Simulation summary

Crystal  Space group  Case  Theory  Remark  Result
bare Ru(0001) surface  -  gain peak (mostly the C-H stretch of CH3 bonded to N; the 3rd highest in wavenumber of 3 such) in the infrared difference spectrum (after less before, reacting groups only, field normal to the surface, 20 cm-1 line width) of the step SiMe3* → SiMe2* + Me* (earlier: SiMe3(NMe2) dissociates at its bond to NMe2), 1.0 nm² surface cell  r²SCAN+rVV10  such values missed their lab check in r2SCAN+rVV10; the product may have lower forms  wave number (harmonic) 2789 cm⁻¹
protolytic elimination of HCl from WOCl4 + PH3 to form WO(PH2)Cl3 in the gas phase  -  -  ωB97X-D3(BJ)  -  ΔS_rxn at 298 K and 1 bar 1.4 J/(mol K); change in zero-point energy on reaction -0.3 kJ mol⁻¹
amorphous In-Ga-Zn oxide (In:Ga:Zn = 5:1:6)  -  O atom (bonded to 1 In, 1 Ga and 1 Zn; to 1 In, 1 Ga and 2 Zn without the defect; 2.72 Å from the defect) at an O vacancy holding two H (charge 0; as two H on metals; the missing O was bonded to 4 Zn; nearest metals Zn at 1.9 Å, Zn at 1.9 Å, Zn at 1.9 Å, Zn at 2.2 Å and Ga at 3.5 Å)  HSE06 on r²SCAN geometries  such values missed their lab check; a learned potential made the glass  ¹⁷O quadrupolar coupling constant C_Q 4.87 MHz
gaseous C7H20BNSi (SMILES [BH3-][N+]1([Si](C)(C)C)CCCC1)  -  corresponding to the crystal of space group P21/c with a primitive cell of 4 formula units  rev-vdW-DF2  -  net dipole moment 4.54 D; lowest harmonic vibrational frequency 64 cm⁻¹; B-N bond length (avg.) 1.648 Å; Si-C bond length (avg.) 1.873 Å; Si-N bond length (avg.) 1.840 Å
Nb3Al  Pm-3n  free-standing 1.01 nm thick (110) film, 11 atomic layers, both faces Nb-terminated and cut 0.92 Å above the next Al layer  r²SCAN  magnetic here, unlike the bulk, perhaps spuriously; functionals differ widely on its moments; another spin state competes  density of states at the Fermi level 1.13 states/(eV atom)
4H-carborundum  P63mc, hexagonal  C antisite on the Si site adjacent to P at the Si position, on two quasi-cubic Si lattice sites, total spin moment 1 μB in the 0 charge state and 0 μB in the -1 charge state  r²SCAN  one charge is never the lowest (negative U); such values missed their lab check  PL FWHM (0 K, hole capture, initial charge -1) 0.61 eV
m-zirconium oxide  -  Al at the Zr position adjacent to Cl at the O position, charge -1, spin 1/2, on the O site with 3 Zr at a mean 2.09 Å, about C1 symmetry, nucleus: Zr with 7 O at 2.05 to 2.30 Å, 3.29 Å from the atom with the most spin  DD-PBE0 on HSE06 geometries  hardly checked against measurements for such a metal; the orbital term is left out, and may be large; the isotropic part lacks core polarization  ⁹¹Zr anisotropic hyperfine coupling constant b (A∥ = a + 2b) -1.25 MHz
initially bare tetragonal SrTiO3(001), TiO2-ended, after adsorbing 9.9 HCl per nm²  -  reaction HCl(g) → HCl(surface, split or whole), 1.21 nm² cell  RPBE//r²SCAN+rVV10  not checked against measurements; a rebuilt layer, which a real surface needn't reach  mean differential reaction energy over the range from zero to this coverage -0.79 eV; mean ΔE_rxn from 7.4 nm⁻² up to this coverage -0.27 eV
bare Ir(111) surface  -  band of the skeletal bend at N bonded to two C and two Ir (mixed with the rock of CH3 bonded to N; the highest in wavenumber of 3 such; one mode per cell) at the reacting site before the step SiMe3* → SiMe2* + Me* (earlier: SiMe3(NMe2) dissociates at its bond to NMe2), 1.0 nm² surface cell  GGA-PBEsol  such values missed their lab check in r2SCAN+rVV10  wave number (harmonic) 513 cm⁻¹
alpha-Al2O3  R-3c  C on Al's site next to Ca on Al's site, charge +1, spin 1/2, about C1 symmetry, nucleus: Al with 6 O at 1.83 to 1.97 Å, 1.83 Å from the atom with the most spin  HSE  a lower, rearranged state exists; the isotropic part lacks core polarization  principal ²⁷Al hyperfine coupling of smallest magnitude -24.6 MHz; intermediate-magnitude principal component of A(²⁷Al) -27.2 MHz; principal ²⁷Al hyperfine coupling of largest magnitude -27.5 MHz
NH2/H-terminated GaN(10-10) (one NH2 on each surface Ga, one H on each surface N)  -  band of the antisymmetric Ga-N stretch of NH bonded to three Ga (mixed with the Ga-N stretch of NH2 bonded to Ga; 11 modes per cell), 1.0 nm² surface cell  GGA-PBEsol  -  d_avg of the bonds involved in the stretching mode 1.949 Å
reaction AlH(iPr-amd)* → AlH* + iPr-amd* on Co(0001)  -  iPr-amd: N,N'-diisopropylacetamidinate  r²SCAN+rVV10//rev-vdW-DF2  the same calculation in rev-vdW-DF2 missed its lab check; its magnetic state may differ from rev-vdW-DF2's  activation energy from the adsorbed reactant 0.55 eV
wurtzite-structure AlN containing 16.7 at.% zinc and 16.7 at.% germanium relative to total cations  -  cell relaxed to zero stress, single Al32Zn8Ge8N48 SQS, all units switched together via the layered hexagonal phase  r²SCAN+rVV10  this method missed its lab check; real films switch at far lower fields  intrinsic Ec from the steepest slope of the path (forward) 39.4 MV/cm; backward intrinsic coercive field (maximum-slope estimate from the switching path) 38.5 MV/cm
the reaction Al(CH3CH(CH2)CH3)2(dmap)* → Al(CH3CH(CH2)CH3)2* + dmap* on Al-terminated Ni2Al3(10-11)  -  dmap: 1-dimethylamino-2-propoxide  RPBE//rev-vdW-DF2  this method puts whole depositions too far uphill  reaction energy with each species adsorbed separately -0.40 eV
am-Ga2O3  -  Ga atom (with a share of the trapped electrons; neighbours O at 1.80, 1.83, 1.85 and 1.88 Å; nearest metal Ga at 2.90 Å; 2.29 Å from the defect) at an O vacancy (charge 0; the missing O was bonded to 4 Ga; nearest metals Ga at 2.0 Å, Ga at 2.1 Å, Ga at 2.3 Å, Ga at 2.3 Å and Ga at 3.1 Å)  LAK ΔSCF on r²SCAN geometries  not checked against measurements; a learned potential made the glass  EB(Ga 2p) − ⟨EB(Ga 2p, defect-free film)⟩ 0.23 eV
CsCl-type NiAl Σ3 (111)[1-10] symmetric tilt boundary with Zn replacing Al  -  solute coverage 1.76 atoms/nm²  GGA-PBEsol  not checked against measurements; the solute's site lies off the boundary plane  segregation energy at the most favorable site relative to the corresponding bulk NiAl site, negative if segregating 0.01 eV
defect complex of N_O and F near the interface of amorphous SiO2 on amorphous InGaZnO4  -  a-InGaZnO4 side of interface 1, d = 6.5 Å  HSE  one site in one model; a metastable level; the glass itself may hold the carrier; includes a wider rearrangement of the stack; its depth differs with its charge; this method missed its lab check  trap energy ET − EV for the 0/-1 transition, with respect to the a-InGaZnO4 valence band 2.38 eV
amorphous InGaO_x (In/Ga = 3/1)  -  Ga atom (bonded to 6 O; to 5 O without the defect; 2.66 Å from the defect) at interstitial H (charge -1; as a hydroxyl; nearest metals Ga at 2.7 Å, Ga at 2.7 Å, In at 2.8 Å, In at 2.8 Å and Ga at 3.2 Å)  r²SCAN  such values missed their lab check; a learned potential made the glass; metals trap two of the electrons, and in HSE06 such forms are almost never as stable as charge +1; includes a lasting rearrangement of the glass  ⁷¹Ga QCC (C_Q) -22.5 MHz; asymmetry parameter of the nuclear quadrupole interaction 0.37
α-cristobalite SiO2(101) with 4.9 single silanols per nm²  -  reaction O-H* + InMe2(dmp) → O-InMe(dmp)* + CH4 (first ligand exchange; dmp = 3-dimethylaminopropyl), 1.63 nm² cell  HSE06-D3(BJ)//r²SCAN+rVV10  not checked against measurements; includes a rearrangement after desorption  E_des of the gas-phase product -0.27 eV
SiH2Cl2 on hydroxylated MgO(111) bearing 13.1 bridging OH groups per nm²  -  coverage 1.09 per nm², reacted: split into SiH2 (on O) and 2 × Cl (unbound), 2 Si-Cl bonds opened  r²SCAN+rVV10  not checked against measurements; other products may be lower  reactive adsorption energy relative to the gas-phase molecule (negative = exothermic) -1.00 eV
amorphous GaZnO_x (Ga/Zn = 2/1)  -  O atom (bonded to 2 Ga and 1 Zn; 3.11 Å from the defect) at an O vacancy holding one H (charge -1; as H on metal; the missing O was bonded to 2 Ga and 1 Zn; nearest metals Zn at 1.8 Å, Ga at 1.8 Å, Ga at 2.4 Å, Ga at 3.0 Å and Ga at 3.2 Å)  LAK on r²SCAN geometries  such values missed their lab check; a learned potential made the glass; it may ionize in a larger cell; metals trap two of the electrons  ¹⁷O quadrupolar coupling constant C_Q -4.12 MHz
protolytic elimination of CH4 from SiH2(CH3)2 + H2 to form SiH3CH3 in the gas phase  -  -  r²SCAN-D4//ωB97X-D3(BJ)  -  reaction enthalpy ΔHr (298 K) -12.4 kJ mol⁻¹
TS of the oxidative addition IrCl(CO)2(g) + CH3OH(g) → IrH(CH3O)Cl(CO)2(g)  -  via the spin-singlet route  ωB97X-D3(BJ)  -  imaginary frequency magnitude 1168 cm⁻¹; Hirshfeld charge of the first reactant fragment 0.06 e
anatase titania  I41/amd, tetragonal  Al at the Ti position adjacent to N at the O position, charge +1, spin 1/2, about Cs symmetry, nucleus: O with 1 Al at 1.89 Å and 2 Ti at 1.90 to 1.96 Å, 2.66 Å from the atom with the most spin, mean of 2 alike  PBEsol on HSE06 geometries  -  isotropic hyperfine interaction with the oxygen-17 nucleus -9.92 MHz; ¹⁷O anisotropic hfi parameter (A∥ − a)/2 -2.15 MHz; ¹⁷O quadrupolar coupling constant CQ -0.90 MHz; spin density integrated over the atom's Voronoi cell 0.014 electrons
amorphous InZnO_x (In/Zn = 1/3)  -  Zn atom (bonded to 4 O; 2.46 Å from the defect) at interstitial H (charge +1; as a hydroxyl; nearest metals Zn at 2.3 Å, Zn at 2.5 Å, Zn at 2.5 Å, Zn at 2.5 Å and In at 2.6 Å)  LAK on r²SCAN geometries  such values missed their lab check; a learned potential made the glass  electric quadrupole interaction constant C_Q(⁶⁷Zn) 52.3 MHz
ScAl  Pm-3m  neutral Sc vacancy  optB86b-vdW on r²SCAN geometries  not checked against measurements  formation energy relative to bulk Sc 1.15 eV
bare θ-TaN(0001), Ta termination  -  ordered monolayer of the phosphonic acid C10H6F17O3P (R-PO(OH)2 → RPO3H* + ½ H2, R = 1H,1H,2H,2H-perfluorodecyl), 3.84 molecules per square nanometre, with 2 in the computational cell  r²SCAN+rVV10 on rev-vdW-DF2 geometries  this kind of calculation missed its lab check; such changes were mostly too negative; a head's P has sunk onto the metal, so it's no plain phosphonate; a packing that reacted further is lower, so the layer may not last; a proton has passed between the heads, so the equation gives their average form  work function difference (coated minus uncoated) -0.32 eV
gaseous PCl2(NCO)  -  name: dichloro(isocyanato)phosphine  G0W0@ωB97X-D3(BJ)//ωB97X-D3(BJ)  not checked against measurements  BE of occupied level 13 (levels counted from the highest, degeneracies grouped) 21.9 eV; BE of occupied level 14 (levels counted from the highest, degeneracies grouped) 25.6 eV; BE of occupied level 15 (levels counted from the highest, degeneracies grouped) 27.0 eV; BE of occupied level 16 (levels counted from the highest, degeneracies grouped) 30.2 eV; BE of occupied level 17 (levels counted from the highest, degeneracies grouped) 34.9 eV
AlH(CH3)2* dissociation to Al(CH3)2* + H* on the (110) face of Al-terminated Al3Ta carrying 8.6 CH3O per nm²  -  supercell area of 1.4 nm²  rev-vdW-DF2  this method missed its lab check on clean surfaces' barriers; the surface itself rearranges; the layer rearranges into a higher form than its reference, and a lower one may exist; an adsorbed state may be short-lived; the layer has a lower arrangement that the search missed; the barrier may be too low, as DFT didn't follow the whole path  activation energy from the adsorbed reactant 0.55 eV
O–O-preserving pathway for Nb–N cleavage by H2O2(aq) in a NbO(OH)2-NHNbO(OH)2 cluster representing the oxidized surface of niobium nitride  -  with 3 extra explicit water molecules and 1 M etchant, route where the new group first attaches to the metal  ωB97M-V/C-PCM//B3LYP-D4  this method missed its lab check; includes the metal's uptake of water; the metal may hold too few waters; forms with a further bridge, which can be much lower, were left out  reactant-complex free energy at 25 °C, referenced to the free reactants -71.5 kJ mol⁻¹; ΔG for forming the first intermediate, with the bond unbroken and a new non-water ligand on the metal, from the separate reactants at 25 °C -97.7 kJ mol⁻¹; ΔG‡(TS2, H transfer) measured from the separated reactants at 25 °C -92.9 kJ mol⁻¹; Gibbs free energy change at 25 °C from the separated reactants to the second intermediate, with the bond intact and a new non-water ligand on the metal center -97.8 kJ mol⁻¹; Gibbs energy of the third activated complex (breaking of the Nb-N bond and transfer of H) minus that of the separated reactants at 25 °C -95.7 kJ mol⁻¹
Sb-substituted 2H-MoSe2 (P63/mmc, 6.25% of the Se sublattice, 2.0×10²¹ dopants/cm³)  -  neutral dopants periodically arranged in the layered bulk, cell fixed to the undoped r2SCAN+rVV10 one, spin-orbit interaction omitted  LAK on r²SCAN+rVV10 geometries  the same calculation in HSE06 missed its lab check  hole optical mass from rigid-band filling of the pure host to the same carrier concentration 1.05 m0; unscreened Drude plasma frequency of the pure host with equivalent rigid-band hole doping 1.63 eV
diamond-cubic Ge  Fd-3m  interstitial Ti, at the measured lattice, charge +2, spin 1, about C3v symmetry, nucleus: Ti with 10 Ge at 2.57 to 2.93 Å, part of the defect and with the most spin  DD-PBE0 on HSE06 geometries  not checked against measurements  CQ(⁴⁷Ti) 13.6 MHz